Calculated properties

Hf2Pd3Zn [P4mm, #99] by the bands' velocities (r²SCAN, with PBEsol's spin-orbit correction) => plasma energy ħω_p calculated with r2SCAN, including any SOC shift 3.54 eV
Ca2PtGe3 [P6/mmm], spin-orbit: if heavy by the bands' velocities (r²SCAN, with PBEsol's spin-orbit correction) => plasma energy ħω_p calculated with r2SCAN, including any SOC shift 2.97 eV
BiIn4Te3 [Pm-3m, #221], spin-orbit: if heavy by the bands' velocities (r²SCAN, with PBEsol's spin-orbit correction) => plasma energy ħω_p calculated with r2SCAN, including any SOC shift 5.71 eV
MgSn2As2 [R-3m, #166] by the bands' velocities (r²SCAN, with PBEsol's spin-orbit correction) => plasma energy ħω_p calculated with r2SCAN, including any SOC shift 3.56 eV
Ta3Cu2 [I4/mmm, #139] by the bands' velocities (r²SCAN, with PBEsol's spin-orbit correction) => plasma energy ħω_p calculated with r2SCAN, including any SOC shift 4.35 eV
mitrofanovite Pt3Te4 by the bands' velocities (r²SCAN, with PBEsol's spin-orbit correction) => plasma energy ħω_p calculated with r2SCAN, including any SOC shift 3.77 eV
BiPd2Te2 [P63/mmc] by the bands' velocities (r²SCAN, with PBEsol's spin-orbit correction) => plasma energy ħω_p calculated with r2SCAN, including any SOC shift 3.89 eV
Ti2Re [P-3m1] by the bands' velocities (r²SCAN, with PBEsol's spin-orbit correction) => plasma energy ħω_p calculated with r2SCAN, including any SOC shift 4.28 eV
Hf4ZrC5 [I4/m, #87] by the bands' velocities (r²SCAN, with PBEsol's spin-orbit correction) => plasma energy ħω_p calculated with r2SCAN, including any SOC shift 3.34 eV
CaY3Pt2 [Pmc21, #26] by the bands' velocities (r²SCAN, with PBEsol's spin-orbit correction) => plasma energy ħω_p calculated with r2SCAN, including any SOC shift 1.73 eV
SrCa2Ir [Pnma, #62], spin-orbit: if heavy by the bands' velocities (r²SCAN, with PBEsol's spin-orbit correction) => plasma energy ħω_p calculated with r2SCAN, including any SOC shift 2.09 eV
TaMo7 [C2/m], spin-orbit: if heavy by the bands' velocities (r²SCAN, with PBEsol's spin-orbit correction) => plasma energy ħω_p calculated with r2SCAN, including any SOC shift 7.50 eV
TaMoTe4 [Pmn21, #31] by the bands' velocities (r²SCAN, with PBEsol's spin-orbit correction) => plasma energy ħω_p calculated with r2SCAN, including any SOC shift 2.12 eV
HfCuGe2 [P4/nmm, #129] by the bands' velocities (r²SCAN, with PBEsol's spin-orbit correction) => plasma energy ħω_p calculated with r2SCAN, including any SOC shift 4.82 eV
CaBi2 [Cmcm, #63] by the bands' velocities (r²SCAN, with PBEsol's spin-orbit correction) => plasma energy ħω_p calculated with r2SCAN, including any SOC shift 3.34 eV
Hf2Al4C5 [R-3m, #166] by the bands' velocities (r²SCAN, with PBEsol's spin-orbit correction) => plasma energy ħω_p calculated with r2SCAN, including any SOC shift 2.31 eV
PtSbTe [P213, #198] by the bands' velocities (r²SCAN, with PBEsol's spin-orbit correction) => plasma energy ħω_p calculated with r2SCAN, including any SOC shift 3.84 eV
Sc2BiTe [Pbcm, #57] by the bands' velocities (r²SCAN, with PBEsol's spin-orbit correction) => plasma energy ħω_p calculated with r2SCAN, including any SOC shift 2.95 eV
Hf6CoSb2 [P-62m] by the bands' velocities (r²SCAN, with PBEsol's spin-orbit correction) => plasma energy ħω_p calculated with r2SCAN, including any SOC shift 3.29 eV
niobium tin carbide MAX phase by the bands' velocities (r²SCAN, with PBEsol's spin-orbit correction) => plasma energy ħω_p calculated with r2SCAN, including any SOC shift 5.44 eV
Hf3CuO [Cmcm, #63] by the bands' velocities (r²SCAN, with PBEsol's spin-orbit correction) => plasma energy ħω_p calculated with r2SCAN, including any SOC shift 3.40 eV
CsCl-type LiHg by the bands' velocities (r²SCAN, with PBEsol's spin-orbit correction) => plasma energy ħω_p calculated with r2SCAN, including any SOC shift 8.13 eV
Zr4Os [I4/m, #87] by the bands' velocities (r²SCAN, with PBEsol's spin-orbit correction) => plasma energy ħω_p calculated with r2SCAN, including any SOC shift 4.03 eV
Ti4SnC3 [P63/mmc, #194] by the bands' velocities (r²SCAN, with PBEsol's spin-orbit correction) => plasma energy ħω_p calculated with r2SCAN, including any SOC shift 3.48 eV